Simulation summary

At the r2SCAN level, H_i in an m-ZrO2(010) stack with TiN(001) electrodes on both sides (in monoclinic ZrO2, 9.2 Å from the outermost electrode plane at interface 2, 9.2×10¹³ cm⁻²) (remark: one site in one model; the defect moves or rebonds away from this site; the charge is unsure) shows a charge state at the electrode Fermi level of -1 e.
At the HSE06 level, N replacing O in the TiN(001)/m-HfO2(010)/TiN(001) MIM stack (interface #1, 7.0 Å from the electrode's outermost atomic layer, in the monoclinic phase of HfO2, CN = 3 (Hf), 9.4×10¹³/cm²) (remark: one site in one model) shows a charge state at the electrode Fermi level of -1 e, an electrons donated by the defect to the electrode (Bader) of -0.54, a d_min of the N atom (bond to Hf) of 2.08 Å and an atoms-in-molecules (AIM) net charge on the nitrogen atom of -1.78 e.
At the LAK level, N on O's site in a stack of monoclinic HfO2(010) between Mo(110) electrodes (interface #1, 9.7 Å from the electrode's outermost atomic layer, in the monoclinic phase of HfO2, CN = 3 (Hf), 9.4×10¹³/cm²) (remark: one site in one model) shows a charge state at the electrode Fermi level of -1 e, an electrons donated by the defect to the electrode (Bader) of -0.25 and an atoms-in-molecules (AIM) net charge on the nitrogen atom of -1.72 e.